crystal & system & method & remark & energy of the reaction-path starting point relative to the neutral dangling bond and H2O at infinite separation [eV] & energy at the top of the minimum-energy path relative to the unreacted neutral dangling bond and isolated H2O [eV] & formation energy of the final state from the neutral dangling bond and gas-phase H2O [eV] \\
\hline
near-interface Ge DB (three O back bonds) in nitrided GeO2 on Ge(001) & 5.1 Å into the amorphous GeO2 from interface 1, total charge 0, reaction: Ge• + H2O → Ge-OH + H & r2SCAN+rVV10 & one path at one site in one model; the released atom ends up bonded, not free; not checked against measurements & -0.60 & 1.01 & -0.48 \\